Zr2Pd3Al [P63/mmc] by r2SCAN -> Zr local moment 0.39 Bohr magnetons, Pd local moment 0.03 Bohr magnetons
Fr2VOF4·H2O [C2/c] by r2SCAN+U -> Weiss temperature θW 0.019 K
SrCo2In5 [Immm] by r2SCAN -> mean Bader charge on strontium atoms 1.40 e, mean Bader charge on cobalt atoms -0.42 e, mean Bader charge on indium atoms -0.11 e
Zn2Sc2O5 [R3m] by r2SCAN + SOC -> spin splitting of the valence band 0.00 meV, CB spin splitting 15 meV
FrNiI3 [P63/mmc] by r2SCAN+U+rVV10 -> formation energy from the elements -0.88 eV atom⁻¹
Nb2VRu3 [Pmma] by r2SCAN -> number of electrons in occupied 4d states per Nb atom 4.1, barycentre of the filled part of the Nb 4d band referenced to the Fermi energy -2.92 eV, number of electrons in occupied 3d states per V atom 3.7, barycentre of the filled part of the V 3d band referenced to the Fermi energy -2.83 eV, number of electrons in occupied 4d states per Ru atom 7.3, barycentre of the filled part of the Ru 4d band referenced to the Fermi energy -3.13 eV
BaAcBS4 [P21/m] by r2SCAN -> me* along b 0.72 m_e, effective electron mass at 5° to the ab-plane normal 0.75 m_e, conduction-band effective mass at 5° from the a axis 1.6 m_e
MnAsS4 [C2/m] by r2SCAN+rVV10 -> modulus of elasticity in shear 26.6 GPa, Young's modulus E 65.7 GPa, Poisson's coefficient ν 0.23, crystal density 3.71 g/cm3, bulk modulus under hydrostatic loading 30.1 GPa, universal anisotropy factor AU 7.3
SrIr2Al2 [P4/nmm] by r2SCAN -> average volume per atom 18.9 Å^3/atom
Ta14WIr [Cmmm] by r2SCAN -> K0 219 GPa
Fr3Ru2O8 [R-3m] by r2SCAN -> Ru-4d N(EF) per eV per Ru atom 1.76, O-2p N(EF) per eV per O atom 0.71
Li3Ca2PaSe6 [C2/m] by r2SCAN -> shortest Li–Se distance 2.75 Å, shortest Pa–Se distance 2.78 Å, shortest Ca–Se distance 2.92 Å
Ca2Al3Si [R-3m] by r2SCAN -> width of the photon-energy range with hyperbolic dispersion 0.00 eV, average interband dielectric loss factor ε″ over the 800–2500 nm band 34
RuCuZn4 [Cmmm] by r2SCAN -> formation energy from the elements -0.05 eV atom⁻¹
La3Rh2In3 [C2/m] by r2SCAN -> average atomic basin volume of lanthanum from Bader analysis 24.4 Å3, average atomic basin volume of rhodium from Bader analysis 23.3 Å3, average atomic basin volume of indium from Bader analysis 29.8 Å3
Ag3(SO4)Cl [P-43m] by r2SCAN -> formation energy from the elements -0.88 eV atom⁻¹